- LaNbSi3 (P63/mmc): r2SCAN mean imaginary dielectric constant ε₂ due to interband transitions at wavelengths of 800 to 2500 nm 20
- tetragonal La₅PdZn₄ (P4/mmm): r2SCAN ρ × λ (worst axis) 23.4 ×10⁻¹⁶ Ω m²
- orthorhombic C₃H₇NS (P2₁2₁2₁): r²SCAN+rVV10 nearest-neighbour bond length d(C–H) 1.09 angstrom, nearest-neighbour bond length d(C–N) 1.32 angstrom, nearest-neighbour bond length d(C–S) 1.67 angstrom
- monoclinic Ca(XeF₂)₄(AsF₆)₂ (P2₁): HSE06 computed energy gap 4.8 eV
- orthorhombic SrCu₂Al₅ (Immm): r2SCAN bare conduction-electron plasma energy Ep 5.07 eV, lowest unscreened intraband plasma energy over electric-field directions 4.40 eV, lowest volume plasmon energy Ep 14.06 eV, solar absorptance of an opaque sample 39 %, visible transmittance T_vis at a film thickness of 10 nm 11 %, bandwidth of hyperbolic dispersion 0.06 eV
- orthorhombic AuF₄ (Fdd2): r2SCAN effective mass of electrons along the crystallographic b axis 6.0 m0, a-axis electron effective mass 9.9 m0, electron effective mass along c 10 m0
- rhombohedral In₂VBr₆ (R3): r²SCAN+U+rVV10 nearest-neighbour bond length d(V–Br) 2.64 angstrom, nearest-neighbour bond length d(In–Br) 2.69 angstrom
- K3Co2H9 (P63/mmc): r2SCAN mean Bader effective charge QB of K 0.82 e, mean Bader effective charge QB of Co 0.48 e, mean Bader effective charge QB of H -0.38 e
- monoclinic antimony phosphate (P2₁/m): GW (G₀W₀@r²SCAN) computed energy gap 6.6 eV
- Ba2ZnSc(BO3)3 (P-1): r2SCAN n-type DOS effective mass 0.70 m0, effective density of states at the conduction band edge at 300 K 1.5e+19 cm^-3, energy separation to the next conduction band 0.36 eV, hole effective mass 13 m0, hole density-of-states effective mass 14 m0, effective DOS Nv (T = 300 K) 1.3e+21 cm^-3
- orthorhombic LaYPtAu (Amm2): r2SCAN L* (CIELAB colour) 70, CIELAB a* 8, CIELAB b* 2, colour coordinate C* (CIELAB) 8
- La2Rh3AgSb4 (P-4m2): r2SCAN density of states at the Fermi level with spin-orbit coupling 0.42 per eV per atom
- Ba2SrCr2O6 (I4/mmm): r²SCAN+U shifted to the HSE06 gap no(589 nm) 2.72, refractive index along the c axis at 589 nm 2.08
- monoclinic Sr₄Mg₃Pd₂ (C2/m): r2SCAN 11 component of the elastic stiffness tensor in Voigt notation 33.7 GPa, 12 component of the elastic stiffness tensor in Voigt notation 24.7 GPa, 13 component of the elastic stiffness tensor in Voigt notation 13.6 GPa, 22 component of the elastic stiffness tensor in Voigt notation 45.9 GPa, 23 component of the elastic stiffness tensor in Voigt notation 19.2 GPa, 33 component of the elastic stiffness tensor in Voigt notation 37.8 GPa
- SrYCuTe3 (P21/m): r²SCAN+rVV10 shifted to the HSE06 gap refractive index n (λ → ∞) 2.77, electronic part of the relative permittivity (εel) 7.66, RI at 589 nm 3.16, optical anisotropy Δn in the long-wavelength limit 0.105, birefringence (λ = 589 nm) 0.227, optical absorption edge at 1 μm⁻¹ (direct transitions only) 1.98 eV
- orthorhombic LaPd₄Al (Cmmm): r2SCAN Vzz(La) 10.4 ×10²¹ V/m², EFG asymmetry (La) 0.20, absolute value of eQV_zz/h at the lanthanum nucleus 51.8 MHz, position of the highest-frequency peak in the lanthanum NQR spectrum 11.1 MHz, Vzz(Al) 2.73 ×10²¹ V/m², EFG asymmetry (Al) 0.88
- trigonal Gd₂SiI₂ (P3̄m1): r²SCAN+rVV10 mean Bader effective charge QB of Gd 1.65 e, mean Bader effective charge QB of Si -1.95 e, mean Bader effective charge QB of I -0.68 e
- Pd4Pt (I4/m): r2SCAN Im ε_inter at ħω = 3 eV 9.8, Im ε_inter at ħω = 5 eV 4.5
- tetragonal Cs₂KMg₂H₇ (I4/mmm): r2SCAN Cs 5p orbital occupancy per atom 6.0, occupied Cs 5p band center relative to the valence band maximum -8.07 eV, K 3p orbital occupancy per atom 6.0, occupied K 3p band center relative to the valence band maximum -12.68 eV, H 1s orbital occupancy per atom 1.6, occupied H 1s band center relative to the valence band maximum -1.46 eV
- tetragonal CaTiIr₂Ge (I4̄m2): r2SCAN g(EF) 0.65 per eV per atom
- TiPTe (Immm): r2SCAN g(EF) 0.096 per eV per atom
- orthorhombic BaMgAg₂Au (Imm2): r2SCAN 44 component of the elastic stiffness tensor in Voigt notation 17.5 GPa, 55 component of the elastic stiffness tensor in Voigt notation 19.5 GPa, 66 component of the elastic stiffness tensor in Voigt notation 15.3 GPa
- monoclinic C₂₀H₁₄ (P2₁): r²SCAN+rVV10 computed Eg^dir 2.15 eV
- Ta2VMo3 (P4/mmm): r2SCAN bulk modulus B0 238 GPa